DFT results

BiGaAg2 in #166; r2SCAN; atomic volume: 21.7 A^3/atom
KCo5S8 in C2/m; r2SCAN; 3p orbital population per K atom (occupied states): 6.0; potassium 3p band centre (filled states only, valence band top at zero): -14.32 eV; 3d orbital population per Co atom (occupied states): 7.7; cobalt 3d band centre (filled states only, valence band top at zero): -1.93 eV; 3p orbital population per S atom (occupied states): 4.6; sulfur 3p band centre (filled states only, valence band top at zero): -3.88 eV
L11 PtCo in #166; r2SCAN; D(EF): 0.87 per eV per atom
baghdadite (ZrCa3Si2O9); r2SCAN; electric field gradient Vzz at Zr: 11.3 ×10²¹ V/m²; electric field gradient asymmetry η at the zirconium nucleus: 0.53; modulus of the zirconium nuclear quadrupole coupling e²Qq/h: 48.2 MHz; highest-frequency Zr NQR line: 13.8 MHz